{"compound": "CdGa32Al3N36", "space_group": "P3m1, no. 156", "method": "DFT (r2SCAN)", "shear modulus G [GPa]": 106, "modulus of elasticity [GPa]": 269}
{"compound": "LiInN", "space_group": "P-6m2, no. 187", "method": "DFT (r2SCAN)", "shear modulus G [GPa]": 53, "modulus of elasticity [GPa]": 131}